DFT results

When monoclinic CuSiF$_{6}$·4H$_{2}$O (space group P2$_{1}$/c, monoclinic) is calculated with r2SCAN+rVV10, the elastic constant (C11) is 24.8 GPa, the elastic constant (C12) is 17.0 GPa, the elastic constant (C13) is 20.1 GPa, the elastic constant (C22) is 62.4 GPa, the elastic constant (C23) is 22.8 GPa and the elastic constant (C33) is 58.4 GPa.
We ran DFT-r2SCAN on V10Si6B (space group P-31m) and found that its colour CIELAB (L*) is 77, its colour CIELAB (a*) is 0.00, its colour CIELAB (b*) is 3 and its colour CIELAB (C*) is 3.
When orthorhombic CaWB$_{4}$ (space group Pbam, orthorhombic) is calculated with DFT-r2SCAN, the mean Bader charge (Ca) is 1.36 e, the mean Bader charge (W) is 0.97 e and the mean Bader charge (B) is -0.58 e.
We ran DFT-HSE06 on orthorhombic SrWON$_{2}$ (space group Pmc2$_{1}$, orthorhombic) and found that its calculated least direct gap is 1.98 eV, its calculated band gap with spin-orbit coupling is 1.16 eV and its calculated least direct gap with spin-orbit coupling is 1.84 eV.
When orthorhombic SrIn$_{2}$Ga (space group Amm2, orthorhombic) is calculated with DFT-r2SCAN (remark: elastically unstable), the elastic constant (C44) is 20.5 GPa, the elastic constant (C55) is -20.4 GPa and the elastic constant (C66) is 23.5 GPa.
We ran r2SCAN+rVV10 on monoclinic C$_{11}$H$_{15}$N$_{3}$O$_{3}$ (space group P2$_{1}$, monoclinic) and found that its mean electron mass is 11.00 electron masses.
When Na2Ni3F8 (space group C2/m) is calculated with r2SCAN+U, the net moment is 0.46 μB per atom.
When tetragonal MnCoGa (space group I4mm, tetragonal) is calculated with DFT-r2SCAN, the site moments (Mn) is 3.54 μB, the site moments (Co) is 1.58 μB and the site moments (Ga) is -0.07 μB.